* 4H-SiC (P6_3mc), interstitial C next to N in an interstitial position, 4H polytype, charge -1, C1 symmetry, local vibrational mode: the 2nd highest of 7, shared by the defect's N and C: r²SCAN angle between the c axis and the displacement of the defect C atom 65 deg